First-principles data

Crystal	Symmetry	System	Theory	Remark	Result
pristine p(2×2)-reconstructed Si(100) with buckled dimers	-	C atom (bonded to 3 C and N; C-C 1.52 to 1.53 Å, C-N 1.55 Å) of intact adsorbed SiH2(NHtBu)2, at a coverage of 0.42/nm²	r²SCAN+rVV10	at best metastable, as a reacted form is lower	height above the adsorbate-free surface's top heavy atom 2.8 Å
interstitial oxygen just below the Si/Ti-terminated (0001) surface of Ti<sub>5</sub>Si<sub>3</sub>	-	2.1 oxygen atoms per nm², in the most stable of the sites lying up to 2.15 Å under the surface	rev-vdW-DF2	-	height of O above the clean surface's top atoms -1.36 Å; distance from O to the nearest Ti 2.10 Å; Bader charge of O -1.40 e
monoclinic ZrO2	P21/c	Ta on Zr's site next to Y on Zr's site, charge +1, spin 1/2, about C1 symmetry, nucleus: Y with 7 O at 2.18 to 2.36 Å, part of the defect, 2.36 Å from the atom with the most spin	r²SCAN on HSE06 geometries	-	net spin on the atom (in its Voronoi cell) -0.006 electrons
Ge(111) with a monolayer of H (one on each outermost Ge atom)	-	etch step (*Ge)GeH3 + HCl(g) → *GeH + GeH3Cl(g) (HCl breaking the last Ge-Ge back bond), 1.25 nm² supercell	r²SCAN+rVV10	its k-points omit Γ, so the gap may be too wide	highest occupied level of the slab (before the step, relative to vacuum) -4.68 eV; lowest unoccupied level of the slab (before the step, relative to vacuum) -3.19 eV; highest occupied level of the slab (after the step, with any gaseous product gone, relative to vacuum) -4.69 eV
molybdenum (Mo)	Im-3m	pair formed by an off-center F_Mo substitutional defect and an interstitial C atom, pair at 2.51 Å in a cell of 108 lattice sites, no bridging host atoms, 5 Mo in the first shell of C, 5 in that of F	r2SCAN	-	displacement of F off the lattice site 1.17 Å
BAs (F-43m) with a substitutional oxygen concentration of 2.3×10²¹ cm⁻³ (6.25% of the arsenic sublattice)	-	periodic neutral dopants on C<sub>2v</sub> sites, pristine r2SCAN cell, no SOC	LAK on r²SCAN geometries	not checked against measurements	magnetic moment per dopant 1 μB; magnetic moment on O 0.03 μB; magnetic moment on O's neighbors 0.41 μB
an O vacancy in amorphous In-Mg-Zn oxide (In:Mg:Zn = 3:1:2)	-	Fermi level at the conduction band minimum, against ½O2	HSE06	a learned potential made the glass; not checked against measurements; some of its traps are shallow in r2SCAN, and may ionise in a larger cell	standard deviation over sites of the formation energy (charge 0) 0.43 eV
encounter complex in the gas-phase protolytic reaction of Ti(OH)<sub>2</sub>Cl<sub>2</sub> with H<sub>2</sub>O yielding Ti(OH)<sub>3</sub>Cl and HCl	-	2S+1 = 1	PBE0-D3(BJ)//ωB97X-D3(BJ)	not checked against measurements	enthalpy at 298 K relative to the separated reactants -36.4 kJ/mol
non-crystalline In<sub>2</sub>O<sub>3</sub>	-	H atom (neighbours In at 1.88 Å (which has 4 O), In at 2.04 Å (5 O); nearest O at 2.52 and 2.69 Å) at an O vacancy holding two H (charge +2; as one H on metal and a hydroxyl; the missing O was bonded to 3 In; nearest metals In at 2.2 Å, In at 2.3 Å, In at 2.4 Å, In at 3.2 Å and In at 3.2 Å)	HSE06 on r²SCAN geometries	such values missed their lab check, which had only other elements; a learned potential made the glass	quadrupole coupling C_Q of ²H 0.048 MHz; field-gradient asymmetry η 0.32
a-Si<sub>2</sub>N<sub>2</sub>O carrying 1.7 NH<sub>2</sub>, 3.4 OH and 3.4 NH groups per square nanometre	-	surface N atom (bonded to 2 H and Si, and to Hf of the adsorbate; level with the adsorbate-free surface's top heavy atom; one of 2 alike) beside intact adsorbed HfBr4, at a coverage of 0.85/nm²	PBEsol ΔSCF on r²SCAN+rVV10 geometries	its lab check passed, but had no case like this; one small patch, and a learned potential made the glass; the surface is metastable, as it has a lower form	core-level N 1s binding energy (from the vacuum level of the adsorbate-free surface, calibrated to one measured line) 404.30 eV; core-level N 1s binding-energy shift (relative to the substrate's own line) 2.01 eV
the reaction Hf(NH)F* → Hf(NH)* + F* on Hf/N-terminated HfN(100)	-	-	rev-vdW-DF2	this method puts whole depositions too far uphill	reaction energy (each species adsorbed separately) 0.81 eV
perovskite-type PbTiO<sub>3</sub> in which zirconium replaces 4 of the titanium atoms in 8 formula units	-	SQS (one configuration), zero-stress relaxation, space group Cc	HSE06 on r²SCAN+rVV10 geometries	not checked against measurements	calculated band gap 3.75 eV
ruthenocene (RuCp2) on the adsorbate-free Ti(0001) surface	-	molecular adsorption, coverage 0.84 nm⁻²	vdW-DF2	the same calculation in r2SCAN+rVV10 missed its lab check; partly dissociated, with a bond stretched by over 18%	adsorption energy (negative if bound) -4.60 eV
Bi3SbTe6	R-3m	F on Te's site, an ordered alloy, on the 3a site with 6 Bi neighbours at a mean 3.26 Å	DD-RSH-CAM	-	distance from the F atom to its nearest neighbour, Bi (charge +1) 2.47 Å; displacement of the F atom from the lattice site (charge +1) 1.24 Å; distance from the F atom to its nearest neighbour, Bi (charge -1) 2.55 Å; displacement of the F atom from the lattice site (charge -1) 1.34 Å
hafnium(IV) oxide (HfO<sub>2</sub>)	Pca2<sub>1</sub>	complex of substitutional La on the Hf site and substitutional La on the Hf site (LaHf–LaHf), most stable configuration of each charge state	HSE06	not checked against measurements	change in formation energy at a hydrostatic volume change of -1.5% (charge 0) 565 meV; change in formation energy at a hydrostatic volume change of +1.5% (charge 0) -561 meV; change in formation energy at -2% biaxial strain in the (001) plane (charge 0) 986 meV; change in formation energy at +2% biaxial strain in the (001) plane (charge 0) -968 meV; change in formation energy at -1% strain under uniaxial stress along [100] (charge 0) 138 meV; change in formation energy at +1% strain under uniaxial stress along [100] (charge 0) -140 meV
hafnium disilicide (HfSi<sub>2</sub>)	Cmcm	free-standing (010) slab, 3.89 nm thick,, 26 atomic planes, both surfaces ending in Si 2.10 Å above the adjacent Hf plane as cut	PBEsol on rescaled r²SCAN geometries	this method missed its lab check on elements' work functions	work function 5.27 eV
a-InGaZnO<sub>4</sub> with 6.9 surface OH sites per nm²	-	band of the symmetric Zn-O stretch of O bonded to Al and two Zn (mixed with the Zn-O stretch of OH bonded to two Zn; In-O stretch of OH bonded to Al and In; one mode per cell) at the reacting site after the step O-AlCl2* + H2O → O-AlCl(OH)* + HCl (earlier: AlCl3 monomer binds at O-H and loses Cl as HCl), 1.2 nm² supercell	r²SCAN+rVV10	one small patch, and a learned potential made the glass; the product may have lower forms	mean length of the stretching bonds 1.933 Å
layered hexagonal GaN doped with 8.33 cat% In, held flat	-	ε<sub>xx</sub> = ε<sub>yy</sub> = -1% referred to the wurtzite phase's (0001) plane, one SQS realization, Ga<sub>44</sub>In<sub>4</sub>N<sub>48</sub>	r²SCAN+rVV10	-	effective coordination number of Ga 3.1; mean bond length of Ga 1.830 Å; effective coordination number of In 3.6; mean bond length of In 2.055 Å; effective coordination number of N 3.0; mean bond length of N 1.836 Å
oxidation of the Ge-Ge bond in the Ge(GeH<sub>3</sub>)<sub>3</sub>-GeH<sub>3</sub> cluster (a model for germanium) by H<sub>2</sub>O<sub>2</sub> in the presence of HCl in aqueous medium	-	3 extra waters included explicitly, relative to the preassociated etchant at 1 M, single-step oxidation path	B3LYP-D4/C-PCM	this method missed its lab check; ωB97M-V's barriers for Ge and SiGe are far above those from measured etch rates	Gibbs energy rise at 25 °C (between the two points that set ωB97M-V's barrier) 120.2 kJ/mol
glassy As<sub>2</sub>Se<sub>3</sub>	-	reaction Se-Se + H2O → Se-OH + H-Se of one molecule with one Se-Se bond, lowest value found among bonds of this type	rev-vdW-DF2 on r²SCAN+rVV10 geometries	the same calculation in r2SCAN+rVV10 missed its lab check on reaction energies; a learned potential made the glass	reaction energy (from the free gas and the empty glass, negative if favourable) 0.87 eV
magnesium monoxide (MgO)	-	substitutional Au on the Mg site (AuMg), net spin moment: 1 μB for charge 0, 0 μB for charge -1	DD-r²SCAN	such barriers missed their lab check, and real ones can be far lower	classical capture barrier from the configuration-coordinate curves (electron capture at charge 0) 1.02 eV; Marcus capture barrier (electron capture at charge 0) 1.16 eV; Marcus capture barrier (hole capture at charge -1) 1.56 eV
aqueous [Hf(C4H5NO4)(OH)2(H2O)3]	-	dodecahedral, singlet, ligand bound by 1 amine N and 2 carboxyl O; ligand, in any protonation state: iminodiacetate	B3LYP-D4/C-PCM with no outer waters	-	shortest bond length from Hf to the ligand's carboxyl O 2.177 Å; longest bond length from Hf to the ligand's carboxyl O 2.196 Å; bond length from Hf to the ligand's amine N 2.468 Å; bond length from Hf to hydroxide 2.046 Å; shortest bond length from Hf to water 2.372 Å; longest bond length from Hf to water 2.382 Å
amorphous In-Ga-Zn oxide (In:Ga:Zn = 1:4:1)	-	In atom (bonded to 6 O; 3.28 Å from the defect) at an O vacancy holding one H (charge +1; as H on metal; the missing O was bonded to 1 In, 1 Ga and 2 Zn; nearest metals Zn at 1.9 Å, Zn at 1.9 Å, In at 2.2 Å, Ga at 2.5 Å and Ga at 3.6 Å)	HSE06 on r²SCAN geometries	such values missed their lab check, which had only other elements; a learned potential made the glass; the sign means little, as η is near 1	quadrupole coupling C_Q of ¹¹⁵In 268 MHz
B on Si's site with added H near the interface of pseudomorphic Si0.75Ge0.25 on Si(001)	-	7.6 Å into the Si0.75Ge0.25 from interface 1	HSE06	one site in one model; the passivant doesn't stay bonded at the defect	net spin moment (charge state -2) 0.00 μB
non-crystalline Ga-Zn oxide of metal composition Ga:Zn = 1:1	-	O atom (neighbours Ga at 1.77 Å (which has 4 O), Ga at 1.78 Å (4 O)), defect-free quenched configuration #8, spectral broadening 1 eV, measured ZnO peak used as the energy calibration standard	r²SCAN with half a core hole	such values missed their lab check; a learned potential made the glass	onset of the O K-edge absorption (where the cross-section reaches 0.25 Mb) 531.96 eV; centroid of the O K-edge absorption (over 528 to 548 eV) 539.01 eV; peak energy of the O K-edge absorption (1st of 3 peaks) 536.7 eV; peak energy of the O K-edge absorption (2nd of 3 peaks) 542.2 eV; peak energy of the O K-edge absorption (3rd of 3 peaks) 545.2 eV
gallium mononitride (GaN)	-	complex of substitutional B on the Ga site and a Be interstitial defect (B<sub>Ga</sub>–Be<sub>i</sub>), charge +1, spin 1/2, about Cs symmetry, nucleus: Ga with 4 N at 1.93 to 2.08 Å, 2.5 Å from the atom with the most spin, mean of 2 alike	r²SCAN on HSE06 geometries	this charge is never the stable one	quadrupole coupling eQVzz/h of ⁶⁹Ga 29.6 MHz; net spin on the atom (in its Voronoi cell) 0.033 electrons
protolytic elimination of HI from Ti(OH)I<sub>3</sub> + H<sub>2</sub>O to form Ti(OH)<sub>2</sub>I<sub>2</sub> in the gas phase	-	-	transition-state theory with Eckart tunneling on CCSD(T)//ωB97X-D3(BJ)	the same calculation in ωB97M-V missed its lab check on rates; a structure keeps a stray imaginary mode; its basis overbinds saddles with such heavy atoms, so the barrier is probably too low	log10 of the rate constant in cm³ molecule⁻¹ s⁻¹ (100 °C, high-pressure limit) -19.2; log10 of the rate constant in cm³ molecule⁻¹ s⁻¹ (200 °C, high-pressure limit) -18.0; log10 of the rate constant in cm³ molecule⁻¹ s⁻¹ (300 °C, high-pressure limit) -17.1; log10 of the rate constant in cm³ molecule⁻¹ s⁻¹ (400 °C, high-pressure limit) -16.5
hydroxylated α-Al<sub>2</sub>O<sub>3</sub>(0001) surface (15.3 bridging OH nm⁻²)	-	reaction O-H* + O-TaCl4* → (O)2TaCl3* + HCl (later ligand exchange; following O-H* + TaCl5 → O-TaCl4* + HCl; the grafted Ta is bonded to one O and two OH of the surface), surface cell area 1.37 nm²	transition-state theory on RPBE//r²SCAN+rVV10	r2SCAN+rVV10 missed its lab check on barriers; a higher saddle may lie on the way	log10 of the rate constant of crossing the barrier in s⁻¹ (100 °C) 8.4; log10 of the rate constant of crossing the barrier in s⁻¹ (200 °C) 9.3; log10 of the rate constant of crossing the barrier in s⁻¹ (300 °C) 10.0; log10 of the rate constant of crossing the barrier in s⁻¹ (400 °C) 10.4
non-crystalline In-Zn oxide of metal composition In:Zn = 1:3	-	Zn atom (bonded to 4 O; 3.05 Å from the defect) at interstitial H (charge +1; as a hydroxyl; nearest metals Zn at 2.4 Å, Zn at 2.5 Å, Zn at 2.7 Å, In at 2.8 Å and Zn at 3.0 Å)	r2SCAN	not checked against measurements; a learned potential made the glass; without the cell's charged background, about 0.2 eV higher per unit of positive charge; with the core hole its sign may differ	initial-state Zn 1s binding-energy shift (relative to its element's mean in the defect-free film) -0.20 eV; initial-state Zn 1s binding-energy shift (relative to the same atom without the defect) 0.08 eV
amorphous phase of In-Ga-Zn-O with 1:3:6 cation stoichiometry	-	O atom (bonded to 1 In, 1 Ga and 2 Zn; 3.37 Å from the defect) at interstitial H (charge +1; as a hydroxyl; nearest metals Ga at 2.4 Å, Zn at 2.6 Å, Zn at 2.6 Å, Ga at 2.8 Å and Zn at 3.1 Å)	HSE06 on r²SCAN geometries	such values missed their lab check; a learned potential made the glass	quadrupole coupling C_Q of ¹⁷O 1.91 MHz
clean anatase TiO<sub>2</sub>(101)	-	O atom (bonded to N) of intact adsorbed N2O, at a coverage of 0.86/nm²	r²SCAN ΔSCF on r²SCAN+rVV10 geometries	less sure, as electrons probably drifted into a level that the hole pulls down	core-level O 1s binding energy (from the vacuum level of the adsorbate-free surface, calibrated to one measured line) 540.81 eV; core-level O 1s binding-energy shift (relative to the substrate's own line) 5.22 eV; final-state (screening) part of the O 1s shift (relative to the substrate's own line) 2.28 eV
non-crystalline In-Ga oxide of metal composition In:Ga = 3:1	-	In atom (bonded to 6 O; 3.71 Å from the defect) at an O vacancy holding one H (charge +1; as H on metal; the missing O was bonded to 4 In; nearest metals In at 2.2 Å, In at 2.3 Å, In at 2.3 Å, In at 2.4 Å and In at 3.6 Å)	HSE06 on r²SCAN geometries	such values missed their lab check, which had only other elements; a learned potential made the glass	quadrupole coupling C_Q of ¹¹⁵In 319 MHz